Formula & System & Functional & Al rise (t = 4.11 fs) [angstrom] & Al rise (t = 8.5 fs) [angstrom] & Al rise (t = 12.38 fs) [angstrom] & Al rise (t = 17.34 fs) [angstrom] & Al rise (t = 22.76 fs) [angstrom] & Al rise (t = 27.68 fs) [angstrom] \\
\hline
AlN(10$\bar{1}$0) with every top-layer Al capped by one OH group and every top-layer N capped by one H & recoil ejection of Al from the surface, individual trajectory of aluminum recoiling perpendicularly outward from 3.09 Å below the slab's highest atom, initial kinetic energy 24.74 eV, 4 Al–N bonds to the surface, 0 K, 0.93 nm² cell & r2SCAN molecular dynamics & 0.54 & 1.07 & 1.52 & 2.05 & 2.58 & 3.01 \\